First-principles data

According to PBEsol ΔSCF on r2SCAN+rVV10 geometries, a C atom (in C2H5; bonded to 3 H and C, and to W of the surface; one of 2 alike) of the adsorbed product of the step ZnEt* → Zn* + Et* (earlier: ZnEt2 dissociates at its bond to Et) on uncovered (110) face of tungsten (0.88 nm⁻² coverage) (remark: not checked against measurements; the product may have lower forms) has a C 1s CLS (reference: C bonded to 3 H and C in gas-phase Et2Zn, work function φ of the adsorbate-free surface added) of -0.38 eV. At the r2SCAN+rVV10 level, CoCp2 adsorbed on fluorinated rutile TiO2(110), with 5.2 terminal F and 5.2 bridging F per nm² (coverage 0.87 per nm², intact) (remark: a self-trapped state could be lower; the gap nearly closes, so it's sensitive to the cell and method; the surface is metastable, as it has a lower form) shows a nearest nonbonded approach of adsorbate H to surface Ti of 3.29 angstrom, a maximum adsorption-induced Co–C bond length change of -0.097 angstrom and a largest adsorption-induced change in C-C bond length of 0.022 angstrom. According to LDA on r2SCAN+rVV10 geometries, a wurtzite Al0.67Sc0.33N(0001) film sandwiched between two Mo(110) electrodes under short-circuit boundary conditions (8 cation planes thick, ordered alloy with zigzag chains of the rarer cation, at -2% biaxial strain, bcc Mo strained to fit the film, abrupt single-domain model) (remark: the same calculation in HSE06 missed its lab check; the electrode is strained by up to 6.3%) has an n-type Schottky barrier with polarisation pointing away from the interface of 0.85 eV, an electron Schottky barrier height with polarization pointing toward the interface of 1.42 eV, a hole Schottky barrier height with polarization pointing away from the interface of 2.19 eV and a hole Schottky barrier height with polarization pointing toward the interface of 1.62 eV. At the DD-PBE0 on HSE06 geometries level, a silicon–oxygen defect pair (Si_Hf–O_i) in ordered Hf0.5Zr0.5O2 (Pc, monoclinic) (polar orthorhombic phase, Hf and Zr in alternate (001) planes, charge -1, spin 1/2, about C1 symmetry, nucleus: Si with 6 O at 1.74 to 2.01 Å, part of the defect, 1.75 Å from the atom with the most spin) (remark: this charge is never the stable one) shows an atomic spin population (Voronoi partitioning) of -0.001 electrons.